r²SCAN+rVV10 run on polar orthorhombic (Pca21) Hf0.5Zr0.5O2 with Nb on 12.5% of the cation sites and compensating vacancies on 3.12% of the cation sites, stress-free, one quasi-random Zr14Hf13Nb4O64 cell, lowest unconstrained path found for polarization reversal in 32 formula units finished: transition-state volume per cation = 33.51 Å^3, calculated VBM–CBM gap (at the transition state) = 3.53 eV
r²SCAN+rVV10 run on Gd,Sc-codoped polar orthorhombic (Pca2_1) HfO2 with Gd on 3.12% and Sc on 3.12% of the cation sites and compensating vacancies on 1.56% of the O sites, no applied stress, one SQS realization with cell contents Hf30GdScO63 finished: crystal volume per cation-sublattice site = 33.38 Å^3, ⟨δ_polar⟩ of the anions from fluorite sites = 0.273 Å
r²SCAN+rVV10 run on antipolar orthorhombic (Pbca) HfO2 with Si on 6.25% of the cation sites, clamped to the polar phase's (111) plane at -2% biaxial strain, in its own lowest orientation, one quasi-random Hf30Si2O64 cell finished: crystal volume per cation-sublattice site = 31.92 Å^3, average in-plane normal stress, (σ_1 + σ_2)/2, tension positive = -5.8 GPa
r²SCAN+rVV10 run on polar Pca2₁ HfO2 containing Cd on 6.25% of cation sites together with compensating O-site vacancies on 3.12% of O sites, σ = 0, Hf30Cd2O62 SQS (one configuration), lowest path found for P reversal of 32 f.u., no constraint on the path finished: transition-state volume per cation = 33.16 Å^3, calculated VBM–CBM gap (at the transition state) = 3.58 eV